Computed values

Compound  Case  Method  Remark  Initial-state term of ΔEB(O 1s) relative to O bonded to O in gaseous O3 [eV]
amorphous Si2N2O with 1.7 NH2, 3.4 OH and 3.4 NH per nm²  O atom (bonded to N of the surface; accepting an H bond from O) of reacted O3 (split into O2 (on Si) and H2NO (with NH2 from the slab, with no bond to the surface)), coverage 0.85 per nm²  r2SCAN ΔSCF on r2SCAN+rVV10 geometries  not checked against measurements; one small patch, and a learned potential made the glass; the surface is metastable, as it has a lower form; other products may be lower  -1.03